First-principles data

| crystal | system | theory | remark | result |
|---|---|---|---|---|
| (101)-oriented alpha-cristobalite SiO2 with 4.9 Q3 Si-OH surface sites per nm² | band of the Si-O stretch of O bonded to Hf and Si (mixed with the Hf-O stretch of O bonded to Hf and Si; one mode per cell) at the reacting site before the step O-HfI3* + H → O-HfI2* + HI (earlier: HfI4 binds at O-H and loses I as HI), computational cell 1.6 nm² in area | r²SCAN+rVV10 | not checked against measurements | per-cell infrared absorption intensity for light polarized normal to the surface 420 km/mol |
| amorphous InGaZnO4 with 6.9 OH per nm² | band of the Ga-O stretch of OH bonded to Ga (one mode per cell) at the reacting site after the step O-AlCl2* + H2O → O-AlCl(OH)* + HCl (earlier: AlCl3 monomer binds at O-H and loses Cl as HCl), 1.2 nm² cell | rev-vdW-DF2 | not checked against measurements; one small patch, and a learned potential made the glass; the product may have lower forms | per-cell infrared absorption intensity for light polarized normal to the surface 11 km/mol |
| clean Ir(111) | band of the skeletal bend at CH bonded to two C and Ru (the higher in wavenumber of 2 such; one mode per cell) at the reacting site after the step Ru(EtCp)2 → C14H17Ru* + H* (Ru(EtCp)2 dissociates at a C-H bond of an ethyl's CH3), computational cell 1.0 nm² in area | rev-vdW-DF2 | not checked against measurements; the product may have lower forms | per-cell infrared absorption intensity for light polarized normal to the surface 0.1 km/mol |
| bare Mo(110) | band of the C-C stretch of CH3 bonded to C (mixed with the symmetric N-C stretch of CH bonded to two C and N; the 3rd highest in wavenumber of 3 such; one mode per cell) at the reacting site after the step SiH3(NiPr2) → SiH3* + NiPr2*, 1.1 nm² cell | rev-vdW-DF2 | not checked against measurements; the product may have lower forms | per-cell infrared absorption intensity for light polarized normal to the surface 2.6 km/mol |
| amorphous HfO2 surface with 6.7 OH groups per nm² | band of the torsion of OH bonded to Hf (mixed with the antisymmetric Hf-O stretch of OH bonded to two Hf; the lower in wavenumber of 2 such; one mode per cell), computational cell 1.2 nm² in area | r²SCAN+rVV10 | not checked against measurements; one small patch, and a learned potential made the glass; less sure, as it couples to atoms that were held | per-cell infrared absorption intensity for light polarized normal to the surface 35 km/mol |
| zinc-blende ZnS(110), with one H2S for each top Zn, a third of them split into SH and H | band of the bend of SH bonded to Hf and Zn (the 2nd highest in wavenumber of 4 such; one mode per cell) at the reacting site after the step S-H* + HfCl4 → S-HfCl3* + HCl, 1.2 nm² cell | rev-vdW-DF2 | not checked against measurements; the product may have lower forms | per-cell infrared absorption intensity for light polarized normal to the surface 1.6 km/mol |
| (0001) surface of β-Si3N4 bearing 6.0 NH2 and 6.0 NH per square nanometer | band of the Ru-C stretch of CH bonded to two C and Ru (mixed with the Ru-C stretch of C bonded to three C and Ru; one mode per cell) at the reacting site after the step N-H* + Ru(EtCp)(dmpd) → N-Ru(EtCp)* + Hdmpd (dmpd = 2,4-dimethylpentadienyl), computational cell 1.5 nm² in area | r²SCAN+rVV10 | not checked against measurements; the product may have lower forms; less sure, as it couples to atoms that were held | per-cell infrared absorption intensity for light polarized normal to the surface 2.4 km/mol |
| hydroxylated alpha-Al2O3 (1-102) carrying 4.1 × 10¹⁴ terminal and 4.1 × 10¹⁴ bridging OH per cm² | band of the O-H stretch of hydrogen-bonded OH bonded to three Al (3 modes per cell) at the reacting site before the step O-H* + SiMe3(NMe2) → O-SiMe3* + HNMe2, computational cell 1.2 nm² in area | DFT (PBEsol) | not checked against measurements; rough, from few k-points | in-plane infrared intensity I_x + I_y per cell 6000 km/mol |
| Ru(0001), with a quarter layer of O in hcp hollows (2×2) | band of the wag of CH2 bonded to C and two Ru (mixed with the rock of CH3 bonded to C; one mode per cell) at the reacting site after the step ZnEt2 → ZnEt* + Et*, 1.0 nm² cell | rev-vdW-DF2 | not checked against measurements; the product may have lower forms | per-cell infrared absorption intensity for light polarized normal to the surface 0.0 km/mol |
| (10-10) surface of AlN with one NH2 group bonded to each outermost aluminum and one hydrogen atom to each outermost nitrogen | band of the Al-N stretch of NH2 bonded to Al and Hf (one mode per cell) at the reacting site after the step N-H* + Hf(NMe2)4 → N-Hf(NMe2)3* + HNMe2, computational cell 0.9 nm² in area | DFT (PBEsol) | not checked against measurements; the product may have lower forms; rough, from few k-points | in-plane infrared intensity I_x + I_y per cell 17 km/mol |
| Si(100)-(2×1), with one H on each dimer atom | band of the symmetric C-H stretch of CH3 bonded to O (2 modes per cell) at the reacting site after the step Si-H* + SiPh(OMe)3 → Si-SiPh(OMe)2* + MeOH, 1.2 nm² cell | r²SCAN+rVV10 | not checked against measurements; the product may have lower forms | per-cell infrared absorption intensity for light polarized normal to the surface 26 km/mol |
| Ge(001)-(2×1) slab with the remaining surface sites passivated by hydrogen | band of the antisymmetric stretch of H bonded to B and Ge (mixed with the symmetric stretch of H bonded to B and Ge; one mode per cell) at the reacting site after the step B2H6(g) → BH3* + BH3(g) (at the two atoms of one dimer (bare Ge and bare Ge)), computational cell 2.6 nm² in area | DFT (PBEsol) | not checked against measurements; the product may have lower forms; rough, from few k-points | in-plane infrared intensity I_x + I_y per cell 210 km/mol |
| hydroxylated hexagonal La2O3(0001), with 10.0 OH per nm² | band of the O-H stretch of weakly hydrogen-bonded OH bonded to three La (the lower in wavenumber of 2 such; one mode per cell) at the reacting site after the step O-H* + HfCl4 → O-HfCl3* + HCl, 1.2 nm² cell | rev-vdW-DF2 | not checked against measurements; one of several forms of this termination; the product may have lower forms | per-cell infrared absorption intensity for light polarized normal to the surface 27 km/mol |